Simulation summary

## quartz-type germanium(IV) oxide, complex of the Ge vacancy and a F-on-O substitution (V_Ge–F_O)
hybrid DFT (HSE06) results
remark: a lower state of F_O–v_Ge(+2) may be missing; F_O–v_Ge can rearrange into a lower defect; v_Ge can rearrange into a lower defect
association energy for Fermi level at the host's own trapped hole's level (positive = bound): 4.22 eV

## monoclinic ZrO2 [P21/c], Nb on Zr's site next to interstitial F
hybrid DFT (HSE06) results
remark: Nb_Zr–F_i can rearrange into a lower defect; F_i can rearrange into a lower defect
association energy for (Nb_Zr–F_i)[0] formed from Nb_Zr[+] + F_i[−] (positive = bound): 0.28 eV
association energy for (Nb_Zr–F_i)[−] formed from Nb_Zr[0] + F_i[−] (positive = bound): 0.10 eV
association energy for (Nb_Zr–F_i)[2−] formed from Nb_Zr[−] + F_i[−] (positive = bound): -0.01 eV

## beta-trisilicon tetranitride, complex of a Si-on-N antisite defect and a C-on-N substitution (Si_N–C_N)
DFT (r2SCAN) results
remark: the host may rearrange around C_N–Si_N(+2)
association energy for (C_N–Si_N)[2+] formed from C_N[+] + Si_N[+] (positive = bound): 1.08 eV

## cubic gallium monoarsenide, complex of a Mg-on-Ga substitution and a Ga-on-As antisite defect (Mg_Ga–Ga_As)
hybrid DFT (HSE06) results
association energy for E_F at the VBM (positive = bound): 0.71 eV
association energy for E_F at midgap (positive = bound): 0.34 eV
association energy for E_F at the CBM (positive = bound): -0.92 eV
association energy for neutral pair from neutral constituents (positive = bound): 0.84 eV